First-principles data

crystal; symmetry; theory; formation energy [eV/atom]
hexagonal Y2InC; P63/mmc; r2SCAN; -0.53
triclinic CuSnF6; P-1; r2SCAN; -2.38
monoclinic CuIrS2; P21/m; r2SCAN; -0.38
tetragonal CaIr2As2; P4/nmm; r2SCAN; -0.66
tetragonal Nb5Cr4Al; P4/mmm; r2SCAN; 0.09
C16H17ClN4OS; P-1; r2SCAN+rVV10; -0.12
triclinic C14H18ClNO3; P-1; r2SCAN+rVV10; -0.25
monoclinic Y6NiSe3S2; C2/m; r2SCAN; -1.87